Computed values

decomposition of MoF6* to MoF5* + F* over silicon-terminated tetragonal MoSi2(112) with preadsorbed molybdenum (19.4 atoms/nm²), in-plane cell area 1.24 nm² | harmonic transition-state theory on r²SCAN+rVV10//rev-vdW-DF2 (remark: the same calculation in rev-vdW-DF2 missed its lab check on clean surfaces' barriers; an adsorbed state may be short-lived; may be too fast, as any rise to the separated fragments isn't counted; further bonds break past the saddle) | log10 of the rate constant of the forward reaction in s⁻¹ at 200 °C 12.3 | log10 of the rate constant of the forward reaction in s⁻¹ at 300 °C 12.4 | log10 of the rate constant of the forward reaction in s⁻¹ at 400 °C 12.5
CH2CO* dissociation into CH2* and CO* on Ir(100) | harmonic transition-state theory on RPBE//rev-vdW-DF2 | log10 of the rate constant of the forward reaction in s⁻¹ at 200 °C 11.8 | log10 of the rate constant of the forward reaction in s⁻¹ at 300 °C 12.3 | log10 of the rate constant of the forward reaction in s⁻¹ at 400 °C 12.6 | log10(k_rev/s⁻¹) at 300 °C, per site at unit coverages 1.5 | log10 of the reactive sticking coefficient at 300 °C 0.0